Simulation summary

r²SCAN+rVV10 predicts that P6/mmm TiB2(0001) on Fm-3m Cu(111), fit 3 has a work of separation of 4.34 J/m², a shortest distance across of 2.42 Å and a contact potential of -0.0583 eV.
r²SCAN+rVV10 predicts that SrP(10-10) on a Ca4P2O(110) substrate has a work of separation of 1.08 J/m², a shortest distance across of 2.63 Å and an interface dipole of 0.993 eV.
r²SCAN+rVV10 predicts that ruthenium dioxide (110) on a Sr3SnO(110) substrate, fit 2 has a work of separation of 1.98 J/m², a shortest distance across of 2.36 Å and a contact potential of 3.94 eV.
r²SCAN+rVV10 gives chromium monoboride (010) on a tungsten carbide (10-10) substrate a work of separation of 6.73 J/m², a shortest distance across of 2.09 Å and a contact potential of -1.18 eV.
r²SCAN+rVV10 predicts that lithium phosphate (010) covered by ruthenium(0001) (remark: this method failed a lab check: a work of adhesion's change between two substrates) has a work of separation of 0.830 J/m², a work of adhesion (at most twice the metal's surface energy) of 0.827 J/m² and a contact angle of 138 degrees.
r²SCAN+rVV10 predicts that indium antimonide (110) on a KNdTe2(10-14) substrate has a work of separation of 0.420 J/m², a shortest distance across of 3.00 Å and an interface dipole of 0.595 eV.
r²SCAN+rVV10 gives nickel(100) on a diiron boride (001) substrate, fit 2 a work of separation of 5.62 J/m², a shortest distance across of 2.05 Å and a contact potential of -0.499 eV.
r²SCAN+rVV10 predicts that Fm-3m TiN(100) on P63/mmc Ru(10-10) has a work of separation of 3.09 J/m², a shortest distance across of 2.13 Å and a contact potential of -2.07 eV.
r²SCAN+rVV10 gives platinum(110) on a ditungsten carbide (101) substrate a work of separation of 5.57 J/m², a shortest distance across of 2.15 Å and a contact potential of 1.19 eV.
r²SCAN+rVV10 gives lanthanum oxybromide (001) covered by iridium(111) (remark: this method failed a lab check: a work of adhesion's change between two substrates) a work of separation of 0.420 J/m², a work of adhesion (at most twice the metal's surface energy) of 0.419 J/m² and a contact angle of 149 degrees.
r²SCAN+rVV10 predicts that Fm-3m Au(110) on R-3m SrZrN2(10-14) (remark: this method failed a lab check: work of separation) has a work of separation of 1.58 J/m².
r²SCAN+rVV10 gives potassium bromide (110) on a strontium titanate (110) substrate a work of separation of 0.597 J/m², a shortest distance across of 2.60 Å and an interface dipole of -0.418 eV.
r²SCAN+rVV10 predicts that copper niobium sulfide (110) on a cadmium telluride (110) substrate has a work of separation of 0.500 J/m², a shortest distance across of 2.48 Å and an interface dipole of 0.436 eV.
r²SCAN+rVV10 predicts that zirconium dihydride (112) on a copper(100) substrate, fit 4 has a work of separation of 2.23 J/m², a shortest distance across of 1.86 Å and a contact potential of -1.43 eV.
r²SCAN+rVV10 predicts that Fm-3m ThSe(100) on P63/mmc InGaO3(11-20) (remark: this method failed a lab check: work of separation) has a work of separation of 2.08 J/m².
r²SCAN+rVV10 predicts that indium tantalate (110) on an indium phosphide (110) substrate has a work of separation of 0.668 J/m², a shortest distance across of 2.16 Å and an interface dipole of 0.199 eV.
r²SCAN+rVV10 predicts that CaMg2As2(0001) on a silver gallium telluride (101) substrate has a work of separation of 0.644 J/m², a shortest distance across of 2.55 Å and an interface dipole of -1.03 eV.
r²SCAN+rVV10 gives Pm-3m BaZrO3(110) on P42/nmc ZrO2(001), fit 3 a work of separation of 2.07 J/m², a shortest distance across of 2.04 Å and an interface dipole of -1.83 eV.
r²SCAN+rVV10 gives silver cobalt oxide (10-10) on a VFeSb(110) substrate a work of separation of 1.92 J/m², a shortest distance across of 1.75 Å and an interface dipole of 0.885 eV.
r²SCAN+rVV10 gives indium nitride (10-10) on an AlInN2(100) [wurtzite (11-20)] substrate a work of separation of 1.74 J/m², a shortest distance across of 1.91 Å and an interface dipole of -0.0988 eV.
r²SCAN+rVV10 gives AlInP2(100) [zincblende (110)] on a lead sulfide (100) substrate a work of separation of 0.598 J/m², a shortest distance across of 2.14 Å and an interface dipole of 1.11 eV.
r²SCAN+rVV10 predicts that rubidium hexachlorostannate (111) on a boron arsenide (111)B substrate has a work of separation of 0.666 J/m², a shortest distance across of 1.86 Å and an interface dipole of -0.834 eV.
r²SCAN+rVV10 predicts that dimolybdenum nitride (101) covered by indium(101) has a work of separation of 2.03 J/m², a work of adhesion (at most twice the metal's surface energy) of 1.03 J/m², a contact angle of 0 degrees and a spacing of 1.86 Å.
r²SCAN+rVV10 gives platinum digermanide (110) on a tungsten diphosphide (111) substrate a work of separation of 1.99 J/m², a shortest distance across of 2.43 Å and a contact potential of -0.175 eV.